One NH3 molecule in amorphous GeSe2 (at one cell's lowest site, centred 2.51 Å from the nearest atom of the undisturbed glass, closest contact N to Se 2.71 Å, at rest) was studied in r2SCAN+rVV10 (remark: a learned potential made the glass; counted from a lower form of the glass), where its Bader charge of the molecule equals 0.06 e, its longest bond length in the molecule equals 1.021 Å, its largest displacement of an atom of the glass equals 1.86 Å and its strain energy of the glass equals 0.03 eV. Within r2SCAN+rVV10, one NO molecule in As2Se3 (amorphous) (at the saddle point of the hop through one cell's limiting aperture, centered 1.89 Å from the closest atom of the undeformed glass, nearest contact N–As 2.17 Å) (remark: a learned potential made the glass; the search can miss sites where the gas takes an electron or reacts; what the saddle joins is unconfirmed; the gas is partly an ion, which semilocal DFT favours) is found to have a Bader charge of the molecule of -0.43 e, a share of the free molecule's spin that stays on it of 0.91, a bond length in the molecule of 1.210 Å, a largest displacement of an atom of the glass of 0.65 Å and a strain energy of the glass of 0.49 eV. Within r2SCAN+rVV10, one N2 molecule in amorphous SiO_x network with stoichiometry x = 1.5 (represented by Si44O66) (at one cell's bottleneck, in a ring of 6 Si and 6 O atoms, centred 2.18 Å from the nearest atom of the undisturbed glass, closest contact N to O 2.58 Å, at the transition state) (remark: the glass is a bond-switching model) is found to have a Bader charge of the molecule of -0.02 e, a bond length in the molecule of 1.112 Å, a largest displacement of an atom of the glass of 0.37 Å and a strain energy of the glass of 0.23 eV. One H2O molecule in boron-doped amorphous silica (4 B per 15 Si, Si30B8O72 supercell) (static, min.-energy site, 1 cell, d(center–nearest atom) = 2.06 Å in pristine glass, min. contact d(O···B) = 1.70 Å) was studied in r2SCAN+rVV10 (remark: the glass is a bond-switching model), where its Bader charge of the molecule equals 0.02 e, its longest bond length in the molecule equals 0.981 Å, its largest displacement of an atom of the glass equals 0.31 Å and its strain energy of the glass equals 0.92 eV. Within r2SCAN+rVV10, one Cl2 molecule in GeS2 (amorphous) (at the saddle point of the hop through one cell's limiting aperture, centered 2.57 Å from the closest atom of the undeformed glass, nearest contact Cl–S 2.83 Å) (remark: a learned potential made the glass; for the intact gas, which may also react with the glass) is found to have a Bader charge of the molecule of -0.12 e, a bond length in the molecule of 2.005 Å, a largest displacement of an atom of the glass of 1.41 Å and a strain energy of the glass of 0.65 eV. One N2 molecule in Ga2O3 (amorphous) (static, min.-energy site, 1 cell, d(center–nearest atom) = 2.12 Å in pristine glass, min. contact d(N···O) = 2.47 Å) was studied in r2SCAN+rVV10 (remark: a learned potential made the glass), where its Bader charge of the molecule equals -0.08 e, its bond length in the molecule equals 1.112 Å, its largest displacement of an atom of the glass equals 0.53 Å and its strain energy of the glass equals 0.51 eV. One N2 molecule in amorphous InGaZnO4 (at one cell's bottleneck, centred 1.98 Å from the nearest atom of the undisturbed glass, closest contact N to O 1.60 Å, at the transition state) was studied in r2SCAN+rVV10 (remark: a learned potential made the glass; bonds of the glass change; the gas reacts beyond the saddle; the gas is partly an ion, which semilocal DFT favours; a lower path may be missing), where its Bader charge of the molecule equals -0.42 e, its bond length in the molecule equals 1.167 Å, its largest displacement of an atom of the glass equals 1.46 Å, its strain energy of the glass equals 2.81 eV and its strain energy that stays once the gas is removed equals 0.16 eV. One HF molecule in GeO2 (amorphous) (at one cell's bottleneck, in a ring of 11 Ge and 11 O atoms, centred 2.02 Å from the nearest atom of the undisturbed glass, closest contact H to O 1.41 Å, at the transition state) was studied in r2SCAN+rVV10 (remark: a learned potential made the glass), where its Bader charge of the molecule equals -0.03 e, its bond length in the molecule equals 1.013 Å, its largest displacement of an atom of the glass equals 0.33 Å and its strain energy of the glass equals 0.64 eV. One H2 molecule in Sc2O3 (amorphous) (at one cell's bottleneck, in a ring of 4 Sc and 4 O atoms, centred 1.4 Å from the nearest atom of the undisturbed glass, closest contact H to O 1.59 Å, at the transition state) was studied in r2SCAN+rVV10 (remark: a learned potential made the glass; bonds of the glass change; for the intact gas, which may also react with the glass; a lower path may be missing), where its Bader charge of the molecule equals -0.07 e, its bond length in the molecule equals 0.787 Å, its largest displacement of an atom of the glass equals 0.97 Å and its strain energy of the glass equals 1.14 eV. Within r2SCAN+rVV10, one N2 molecule in LaAlO3 (amorphous) (at one cell's bottleneck, in a ring of 2 Al, 2 La and 4 O atoms, centred 1.66 Å from the nearest atom of the undisturbed glass, closest contact N to O 2.46 Å, at the transition state) (remark: a learned potential made the glass; bonds of the glass change; a lower path may be missing) is found to have a Bader charge of the molecule of -0.19 e, a bond length in the molecule of 1.121 Å, a largest displacement of an atom of the glass of 0.99 Å and a strain energy of the glass of 1.98 eV. One N2 molecule in amorphous Y2O3 (at one cell's lowest site, centred 1.99 Å from the nearest atom of the undisturbed glass, closest contact N to Y 2.56 Å, at rest) was studied in r2SCAN+rVV10 (remark: a learned potential made the glass; bonds of the glass change), where its Bader charge of the molecule equals -0.17 e, its bond length in the molecule equals 1.118 Å, its largest displacement of an atom of the glass equals 1.22 Å, its strain energy of the glass equals 0.26 eV and its strain energy that stays once the gas is removed equals 0.19 eV.